DFT results

r²SCAN run on Ca6HfO8 [Fm-3m, cubic] finished: average volume per atom = 14 Å³ per atom
HSE06 run on AgZnIn [F-43m, cubic] finished: average volume per atom = 22 Å³ per atom